DFT results

MnPd6Cu in Fm-3m by r2SCAN → electrons per atom (filled shells, Mn 3d) 5.4, band centre from the Fermi level (filled shells, Mn 3d) -3.10 eV, electrons per atom (filled shells, Pd 4d) 9.4, band centre from the Fermi level (filled shells, Pd 4d) -2.67 eV, electrons per atom (filled shells, Cu 3d) 9.7, band centre from the Fermi level (filled shells, Cu 3d) -2.17 eV
Ni3RhZn4 in Pmmm by r2SCAN → plasma frequency 4.76 eV, rms Fermi velocity 6.69 ×10⁵ m/s, resistivity times mean free path 15.7 ×10⁻¹⁶ Ω m², lowest plasma frequency 4.48 eV, highest plasma frequency 5.13 eV, resistivity times mean free path along best axis 12.7 ×10⁻¹⁶ Ω m²
GdNiSi2 in Cmcm by r2SCAN → resistivity times mean free path along worst axis 24.0 ×10⁻¹⁶ Ω m²
CaCr6Ge6 in Amm2 by r2SCAN → largest spin moment within a sphere 2.95 μB
Pd6Au5Bi in Immm by r2SCAN → plasma frequency 4.55 eV, rms Fermi velocity 6.70 ×10⁵ m/s, resistivity times mean free path 16.7 ×10⁻¹⁶ Ω m², lowest plasma frequency 4.03 eV, highest plasma frequency 5.31 eV, resistivity times mean free path along best axis 12.9 ×10⁻¹⁶ Ω m²
GeSe2F5 in C2/m by r²SCAN+rVV10 → permittivity at 633 nm (ε1) 4.1, permittivity at 633 nm (ε2) 0.52
ScNbNi4Al2 in P4/mmm by r2SCAN → formation energy -0.6 eV/atom
MoCr2Rh5 in I4/mmm by r2SCAN → mean interband ε2 from 800 to 2500 nm 76
Y2Ru3Ga in P6_3/mmc by r2SCAN → nearest neighbours (Ru–Ru) 2.63 Å, nearest neighbours (Ru–Ga) 2.67 Å, nearest neighbours (Y–Ru) 3.11 Å
In2PuCl6 in P2_1/c by r²SCAN+U → magnetisation 0.16 T
Tm3Cu4Sn4 in Immm by r2SCAN → interband ε2 (3 eV) 18, interband ε2 (5 eV) 8.5
Ba2ZrTaS6 in R-3m by r2SCAN → formation energy -1.9 eV/atom
C14H12IN3O6 in P-1 by r²SCAN+rVV10 → electrons per atom (filled shells, C 2p) 2.6, band centre from the valence band top (filled shells, C 2p) -5.74 eV, electrons per atom (filled shells, H 1s) 0.6, band centre from the valence band top (filled shells, H 1s) -6.61 eV, electrons per atom (filled shells, O 2p) 4.4, band centre from the valence band top (filled shells, O 2p) -5.01 eV
CeNi2Sn in Pmma by r2SCAN → sizes of spin moments (with spin-orbit coupling, Ce) 0.74 μB
WRu7 in P-6m2 by r2SCAN → states at Fermi level with spin-orbit coupling 0.77 per eV per atom, cohesive energy with spin-orbit coupling 6.33 eV/atom
C6H9N3S3 in P6_3/m by r²SCAN+rVV10 → formation energy -0.1 eV/atom